First-principles data

Formula & Symmetry & Case & Theory & Remark & Residual resistivity ρ$_{0}$ [μΩ cm] & ρ$_{res}$/c (c = defect concentration) [μΩ cm per % of sites] \\
\hline
wolfram & #229 & randomly distributed substitutional Ru on W sites, defect-to-lattice-site ratio 3.0:100, frozen ions, orientationally averaged & LDA + Kubo-Greenwood on PBEsol geometries & - & 10.0 & 3.3 \\
copper & #225 & randomly distributed substitutional In on Cu sites, defect-to-lattice-site ratio 5.8:100, frozen ions, orientationally averaged & r2SCAN + Kubo-Greenwood on PBEsol geometries & - & 3.9 & 0.68 \\
Ni$_{2}$Al$_{3}$ & #164 & randomly distributed substitutional Cl on Ni sites, mean over directions with stationary atoms, defect-to-lattice-site ratio 6.0:100, or 15% of the nickel positions & LDA + Kubo-Greenwood on PBEsol geometries & the lattice partly rebuilt itself on relaxing & 151 & 25 \\
Al & Fm-3m & randomly placed Sn atoms on Al sites, 12.0 per 100 lattice sites, atoms at rest, averaged over directions & r2SCAN + Kubo-Greenwood on PBEsol geometries & - & 3.9 & 0.32 \\